Simulation summary

When a Ga atom (bonded to 4 O; 3.53 Å from the defect) at interstitial H (charge -1; as H on metal; nearest metals Zn at 1.6 Å, Zn at 1.9 Å, In at 2.5 Å, Zn at 2.7 Å and In at 2.8 Å) in a-InGaZnO4 model prepared by cooling at 3 K/ps is calculated with LAK on r2SCAN geometries (remark: such values missed their lab check; a learned potential made the glass; usually not the lowest form at this charge; includes a lasting rearrangement of the glass), the quadrupole coupling C_Q of ⁷¹Ga is 13.7 MHz.
We ran r²SCAN on an O atom (bonded to 4 In at 2.16 to 2.19 Å) in a-InGaZnO (In:Ga:Zn = 4:1:1) (sample 1, generated by quenching, no defect introduced) (remark: such values missed their lab check; a learned potential made the glass) and found that its quadrupole coupling C_Q of ¹⁷O is -0.78 MHz and its field-gradient asymmetry η is 0.61.
When an O atom (bonded to 4 In; 3.70 Å from the defect) at an O vacancy (charge 0; the missing O was bonded to 3 In; nearest metals In at 2.0 Å, Zn at 2.2 Å, In at 2.4 Å, In at 2.5 Å and In at 2.9 Å) in a-InGaZnO (In:Ga:Zn = 5:1:3) is calculated with LAK on r2SCAN geometries (remark: such values missed their lab check; a learned potential made the glass; the structure isn't a minimum in HSE06; it may ionize in a larger cell), the quadrupole coupling C_Q of ¹⁷O is 3.85 MHz.
We ran ωB97M-V/SMD//B3LYP-D4 on OH⁻-mediated Si–O bond scission in aqueous Si(OH)3-OHf(OH)3 (a molecular model of hafnium silicate) (microsolvated by 3 extra waters, 1 mol/L etchant, associative route) (remark: this method missed its lab check; includes the metal's uptake of water; the metal may hold too few waters; forms with a further bridge, which can be much lower, were left out) and found that its electronic energy of the product complex relative to the separated reactants is -161.0 kJ/mol.
We ran r²SCAN on the P–P complex (P_Si–P_Ge) in zincblende Si0.5Ge0.5 (alloy with ordered site occupancies, energetically preferred defect structure taken separately for each charge) (remark: not checked against measurements) and found that its lowest principal value of the elastic dipole (positive if it expands the crystal) (charge +1, Fermi level at the valence band top) is -5.0 eV, its middle principal value of the elastic dipole (positive if it expands the crystal) (charge +1, Fermi level at the valence band top) is -5.0 eV and its highest principal value of the elastic dipole (positive if it expands the crystal) (charge +1, Fermi level at the valence band top) is 5.8 eV.
We ran r²SCAN on W on In's site next to interstitial O in bixbyite In2O3 (Ia-3) (charge +1, on the In site with 6 O at 2.13 to 2.23 Å) (remark: such values missed their lab check) and found that its initial-state O 1s binding-energy shift from the perfect crystal (one atom 3.2 Å from the defect's centre) is 0.35 eV, its initial-state O 1s binding-energy shift from the perfect crystal (one atom 3.3 Å from the defect's centre) is 0.32 eV, its initial-state O 1s binding-energy shift from the perfect crystal (one atom 3.4 Å from the defect's centre, the 3rd highest in value of 3 sorts there) is -0.09 eV, its initial-state O 1s binding-energy shift from the perfect crystal (one atom 3.4 Å from the defect's centre, the 2nd highest in value of 3 sorts there) is 0.31 eV, its initial-state O 1s binding-energy shift from the perfect crystal (one atom 3.4 Å from the defect's centre, the highest in value of 3 sorts there) is 0.46 eV and its initial-state O 1s binding-energy shift from the perfect crystal (one atom 3.6 Å from the defect's centre) is 0.39 eV.
When the reaction Zr(py)* + 4 F* → Zr vacancy + ZrF4(py)(g) (py = pyridine) at a top Zr atom (originally bonded to 6 F) on β-ZrF4(-111) (1.80 nm² cell) is calculated with RPBE//r2SCAN+rVV10 (remark: not checked against measurements; a state may be metastable), the desorption energy of the etch product is 0.22 eV.
When the reaction H* + H* → H2(g) (recombinative desorption) at the two atoms of one dimer (Si-H and Si-H) on otherwise clean Si(001) 2×1 surface with one P atom in the nearest equivalent outermost-layer site not bonded to the site (2.36 nm² slab cell) is calculated with RPBE//r2SCAN+rVV10 (remark: not checked against measurements), the reaction energy (to the separated products) is 1.74 eV, the reaction energy (to the adsorbed products, before desorption) is 1.75 eV and the desorption energy of the gaseous product is 0.00 eV.
We ran PBEsol on HSE06 geometries on an interstitial Fe atom in α-quartz SiO2 (P3221, No. 154) (charge +1, spin 3/2, about C2 symmetry, nucleus: O with 2 Si at 1.65 Å and 1 Fe at 2.11 Å, 2.11 Å from the atom with the most spin, mean of 2 alike) and found that its isotropic ¹⁷O hyperfine coupling a is -6.04 MHz, its axial ¹⁷O hyperfine coupling b (A∥ = a + 2b) is -1.32 MHz, its quadrupole coupling eQVzz/h of ¹⁷O is -4.56 MHz and its net spin on the atom (in its Voronoi cell) is 0.039 electrons.
We ran ωB97M-V//ωB97X-D3(BJ) on formation of the OH⁺ fragment ion via e⁻ + W(OH) → W + OH⁺ + 2e⁻ in the gas phase (remark: not checked against measurements; includes a large, rough spin-orbit shift; a ground state's spin is unsure) and found that its thermochemical threshold energy at 0 K is 17.63 eV.
We ran scalar-relativistic ωB97M-V on an isolated pair of neutral Xe and Lu atoms (lowest electronic state found, relative to the separate atoms) (remark: not checked against measurements) and found that its interaction energy (1.5 Å apart) is 47.55 eV, its interaction energy (1.6 Å apart) is 33.69 eV, its interaction energy (1.8 Å apart) is 17.29 eV, its interaction energy (2 Å apart) is 9.015 eV, its interaction energy (2.2 Å apart) is 4.700 eV and its interaction energy (2.4 Å apart) is 2.462 eV.
We ran HSE06 on r2SCAN geometries on an In atom (bonded to 5 O; 2.57 Å from the defect) at interstitial H (charge -1; as a hydroxyl; nearest metals Zn at 2.4 Å, Zn at 2.4 Å, In at 2.5 Å, In at 2.6 Å and Zn at 3.4 Å) in non-crystalline In-Zn oxide of metal composition In:Zn = 1:3 (remark: such values missed their lab check, which had only other elements; a learned potential made the glass; it may ionize in a larger cell; metals trap two of the electrons, and in HSE06 such forms are almost never as stable as charge +1) and found that its quadrupole coupling C_Q of ¹¹⁵In is 289 MHz.
When the reaction N-H* + Zr(NMe2)4 → N-Zr(NMe2)3* + HNMe2 (first ligand exchange) on β-Si3N4(0001) substrate with reactive-site densities of 6.0 NH2/nm² and 6.0 NH/nm² (1.50 nm² slab cell) is calculated with r2SCAN+rVV10, the Bader charge of the reacting H atom at the transition state is 0.49 e and the Bader charge of the reacting Zr atom at the transition state is 2.39 e.
We ran GGA-PBEsol on layered hexagonal phase of Al0.75Sc0.25N with silicon on 18.8% of the cation sites and a compensating cation-vacancy concentration of 6.25% of those sites, constrained to stay flat (0 GPa, Al24Sc12Si9N48 quasirandom supercell, single configuration) (remark: not checked against measurements) and found that its lattice constant a is 3.367 Å and its lattice constant c is 4.235 Å.
We ran rev-vdW-DF2 on the reaction Si3H8* + I* → SiH3SiH2SiH2* + HI* on Si-terminated Mo3Si(110) and found that its Si-H distance in the transition state (breaking bond) is 2.61 Å, its H-I distance in the transition state (forming bond) is 1.68 Å, its magnitude of the transition state's imaginary frequency (rigid slab) is 52 cm-1, its net Bader charge on the adsorbate in the transition state is -0.50 e and its zero-point correction to the forward barrier is -0.08 eV.
We ran HSE on Al on Zr's site in monoclinic ZrO2 (P21/c) (charge 0, spin 1/2, about C1 symmetry, nucleus: Zr with 7 O at 2.03 to 2.34 Å, 2.34 Å from the atom with the most spin) (remark: a lower, rearranged state exists; the isotropic part is numerically unsure by about 3 MHz; the isotropic part lacks core polarization) and found that its isotropic ⁹¹Zr hyperfine coupling a is 9.01 MHz.
When an O atom (bonded to 2 In and 2 Zn; 3.28 Å from the defect) at an O vacancy holding one H (charge -1; as H on metal; the missing O was bonded to 1 In and 3 Zn; nearest metals Zn at 1.8 Å, Zn at 2.1 Å, In at 2.2 Å, Zn at 2.4 Å and Zn at 3.3 Å) in non-crystalline In-Zn oxide of metal composition In:Zn = 1:1 is calculated with r²SCAN (remark: such values missed their lab check; a learned potential made the glass; it may ionize in a larger cell; metals trap two of the electrons, and in HSE06 such forms are almost never as stable as charge +1), the quadrupole coupling C_Q of ¹⁷O is 1.47 MHz and the field-gradient asymmetry η is 0.53.
We ran DLPNO-CCSD(T)/CBS//B3LYP-D4 plus ωB97M-V/SMD solvation on the aqueous cleavage of the Ge-Cl bond of Ge(OH)3-Cl by OH⁻ (3 further explicit waters, etchant at 1 mol/L, associative path) (remark: this method missed its lab check; the change with temperature is unreliable) and found that its log10 of the Eyring rate per bond in s⁻¹ (80 °C, 1 mol/L of etchant) is 5.0.
When the initial uptake of bis(ethylcyclopentadienyl)ruthenium after the inhibitor (dimethylamino)dimethyl(3,3,3-trifluoropropyl)silane (100 Pa; a layer with a one-molecule gap in each cell wherever it stays, which leaves SiOCH with none) on pristine Cu(111) against a methylated amorphous SiO2 model of SiOCH bearing 2.8 Si-CH3 and 1.4 OH groups per nm² (10 Pa precursor partial pressure) is calculated with transition-state theory on r2SCAN+rVV10 (no better than guessing on published processes) (remark: this method missed its lab check on sticking probabilities; first steps on ideal surfaces, not a film's selectivity; one patch of a glass that a learned potential made; the limits are for a further step that takes 1 s or no time; the slab may have a lower form; this approach missed its lab check on selectivity; uptake on Cu(111) may be too high; uptake on SiOCH may be too high), the lower limit of log10 of the uptake rate on Cu(111) over that on SiOCH (150 °C) is 16.4 and the upper limit of log10 of the uptake rate on Cu(111) over that on SiOCH (150 °C) is 22.8.
When a free-standing 0.66 nm thick (111) film of Rh (Fm-3m) (3 atomic layers, 300 K, current along [1-21]) is calculated with PBEsol on rescaled r2SCAN geometries (remark: not checked against measurements), the ballistic conductance per width is 17.4 G₀/nm, the ballistic conductance per cross-sectional area is 2.06 ×10¹⁵ S/m², the ratio to the bulk's ballistic conductance per area is 0.887 and the ratio to the bulk's conductivity (at the same constant relaxation time) is 0.682.
When an isolated pair of neutral Si and Ge atoms (lowest electronic state found, head-on collision, by centre-of-mass energy) is calculated with scalar-relativistic CCSD(T) (remark: not checked against measurements), the distance of closest approach (at 1000 eV) is 0.4796 Å and the distance of closest approach (at 3000 eV) is 0.3185 Å.
When gas-phase negative ion formation via e⁻ + TiCl(NH3) → Ti(NH3) + Cl⁻ is calculated with ωB97M-V//ωB97X-D3(BJ) (remark: not checked against measurements; a ground state's spin is unsure), the thermochemical threshold energy at 0 K is 1.15 eV.
We ran rev-vdW-DF2//r2SCAN+rVV10 on HfF4 adsorbed on the amorphous Al2O3 surface carrying 7.2 OH per square nanometre (0.90 intact molecules per nm²) (remark: not checked against measurements; one small patch, and a learned potential made the glass; the surface is metastable, as it has a lower form; a bond of the surface opens) and found that its adsorption energy (negative if bound) is -2.42 eV.
When a freestanding (100)-oriented film of rocksalt MgO (Fm-3m, 8 cation layers thick) (cell: 2×2, cell area: 35 Å², NH3 uptake: 1 per face per cell) is calculated with r2SCAN+rVV10 (remark: not checked against measurements), the mean bond length in cation layer 1 (counted from the surface, mean of both faces) is 2.098 Å, the mean bond length in cation layer 2 (counted from the surface, mean of both faces) is 2.098 Å, the mean bond length in cation layer 3 (counted from the surface, mean of both faces) is 2.094 Å and the mean bond length in cation layer 4 (counted from the surface, mean of both faces) is 2.094 Å.
We ran r2SCAN-D4//PBE0-D3(BJ) on the gas-phase reaction InMe2(NHiPr) → InMe2 + NHiPr (remark: not checked against measurements) and found that its bond dissociation enthalpy at 298 K is 269.5 kJ/mol.
When an O atom (bonded to 2 In and 1 Ga; 1.80 Å from the defect) at interstitial H (charge +1; as a hydroxyl; nearest metals Zn at 2.4 Å, In at 2.5 Å, In at 2.7 Å, Ga at 3.0 Å and In at 3.0 Å) in amorphous In-Ga-Zn oxide (In:Ga:Zn = 3:1:2) is calculated with HSE06 on r2SCAN geometries (remark: such values missed their lab check; a learned potential made the glass), the quadrupole coupling C_Q of ¹⁷O is 4.20 MHz.
We ran r2SCAN+rVV10 on polar orthorhombic (Pca21) Hf0.5Zr0.5O2 with Al on 6.25% of the cation sites, Sc on 6.25% of the cation sites and compensating vacancies on 3.12% of the O sites (stress-free, one quasi-random Hf14Zr14Al2Sc2O62 cell, uniform polarization reversal through the tetragonal structure) (remark: this method missed its lab check; a more distorted form of the stress-free polar phase is lower; probably an upper bound; real films switch at far lower fields) and found that its intrinsic coercive field from the path's steepest slope (forward) is 14.7 MV/cm and its intrinsic coercive field from the path's steepest slope (backward) is 10.3 MV/cm.
We ran harmonic transition-state theory on RPBE//rev-vdW-DF2 on the reaction Mo((CH3)3CNH)((CH3)3CN)(NH3)* → Mo((CH3)3CN)(NH3)* + (CH3)3CNH* on Mo/N-terminated β-Mo2N(001) (remark: the program warned about an electronic state) and found that its log10 of the forward rate constant in s⁻¹ (200 °C) is 1.2, its log10 of the forward rate constant in s⁻¹ (300 °C) is 3.3, its log10 of the forward rate constant in s⁻¹ (400 °C) is 4.7 and its log10 of the backward rate constant in s⁻¹ (300 °C, per site at unit coverages) is 11.1.
When sphalerite-structure Al0.75Sc0.25N:Y (12.5 at.% of cations) (0 GPa, Al30Sc12Y6N48 quasirandom supercell, single configuration) is calculated with GGA-PBEsol (remark: not checked against measurements), the lattice constant a is 4.595 Å.
When one NH3 molecule in fluorine-doped silicate glass (SiOF) with 7 at% F (Si36F8O68 supercell) (at rest in the lowest-energy site of one cell, centered 2.32 Å from the nearest atom of the pristine glass, shortest contact H–F 2.00 Å) is calculated with r2SCAN+rVV10 (remark: the glass is a bond-switching model), the Bader charge of the molecule is 0.07 e, the longest bond length in the molecule is 1.023 Å, the largest displacement of an atom of the glass is 0.54 Å and the strain energy of the glass is 1.34 eV.
When CH3C(O)CHC(CH2)O(a) → CH2C(O)CHC(CH2)O(a) + H(a) on the Co(0001) facet is calculated with harmonic transition-state theory on RPBE//rev-vdW-DF2, the log10 of the forward rate constant in s⁻¹ (200 °C) is 4.7, the log10 of the forward rate constant in s⁻¹ (300 °C) is 6.2, the log10 of the forward rate constant in s⁻¹ (400 °C) is 7.2 and the log10 of the backward rate constant in s⁻¹ (300 °C, per site at unit coverages) is 6.9.
When the gas-phase reaction Hf(NH2)2(NMe2)2 → Hf(NH2)2(NMe2) + NMe2 is calculated with a collision-limit estimate on ωB97M(2)//PBE0-D3(BJ) (remark: not checked against measurements), the log10 of an upper bound on the high-pressure rate constant in s⁻¹ (200 °C) is -24.0, the log10 of an upper bound on the high-pressure rate constant in s⁻¹ (300 °C) is -16.4 and the log10 of an upper bound on the high-pressure rate constant in s⁻¹ (400 °C) is -11.2.